DFT results

At the r2SCAN+rVV10 level, a single Na adatom on Si(100)-(2×1), with one OH and one H on each dimer, and every OH on the same side of the row (remark: may depend on the cell and k-mesh) shows an adatom–O bond length (shortest) at the most stable site of 2.31 Å, an elevation above the unadsorbed surface's outermost atom at the energetically lowest site of -0.73 Å, a Bader charge in the ground-state adsorption site of 0.91 e and an adatom spin moment magnitude (Hirshfeld) at the preferred adsorption site of 0.00 Bohr magnetons.

At the r2SCAN+rVV10 level, a single palladium adatom on the (111) surface of TiN with a full monolayer of oxygen where the next nitrogen layer would be (remark: an idealized termination) shows an adatom–O bond length (shortest) at the most stable site of 2.34 Å, an elevation above the unadsorbed surface's outermost atom at the energetically lowest site of 1.52 Å, a Bader charge in the ground-state adsorption site of 0.39 e and an adatom spin moment magnitude (Hirshfeld) at the preferred adsorption site of 0.00 Bohr magnetons.

According to rev-vdW-DF2, one adsorbed Si atom on the bare (110) surface of RuO2 has an adatom–O bond length (shortest) at the most stable site of 1.71 Å, an elevation above the unadsorbed surface's outermost atom at the energetically lowest site of 1.41 Å, a Bader charge in the ground-state adsorption site of 1.60 e and an adatom spin moment magnitude (Hirshfeld) at the preferred adsorption site of 0.01 Bohr magnetons.